Simulation summary

AgInS₂(101)/TiO₂(110) [P4₂/mnm] interface; r²SCAN+rVV10; ideal work of separation (W_sep): 0.702 J/m^2; shortest interfacial contact distance: 2.22 angstrom; interfacial dipole energy: 0.677 eV
SrTiO₃(110)/ZrSe₃(001) interface; r²SCAN+rVV10; ideal work of separation (W_sep): 0.374 J/m^2; shortest interfacial contact distance: 3.35 angstrom; interfacial dipole energy: 0.198 eV
P63/mmc Zr2InN(0001) on F-43m BAs(111)B; r²SCAN+rVV10 with HSE06 band edges (remark: this method failed a lab check: a barrier's change between two metals on one substrate); electron Schottky barrier: 0.478 eV; hole Schottky barrier: 1.28 eV
TaC(100)/TlAlF₄(001) interface; r²SCAN+rVV10; shortest interfacial contact distance: 3.07 angstrom; interfacial dipole energy: 0.369 eV